We ran RPBE//r2SCAN+rVV10 on the removal of one surface atom as GeO(g) on O adsorbed at 21.7 per nm² on Cl-terminated Ge(111) (one Cl on each top Ge) (cell area 1.25 nm²) (remark: not checked against measurements; a rebuilt layer, which a real surface needn't reach; an upper bound) and found that its removal energy at the easiest site found, with any ligands taken from the surface is 5.73 eV.